Calculated properties

Q: What does HSE06 give for beryllium diphosphide (P2$_{1}$/c) (at 5 GPa)?
A: The theoretical VBM–CBM gap is 1.68 eV.

Task: estimate the DD-r²SCANH result for Ag2PdHg2Cl8 (C2/m).
Answer: theoretical VBM–CBM gap 3.19 eV

Q: What does HSE06 give for Mg2ZnAs2 (Ibam) (-3% uniaxial strain along [001])?
A: The theoretical VBM–CBM gap is 0.40 eV.

Task: estimate the HSE12 result for CuTa$_{2}$Sb$_{3}$ (copper tantalum antimonide) (P$\bar{4}$m2).
Answer: theoretical VBM–CBM gap 0.00 eV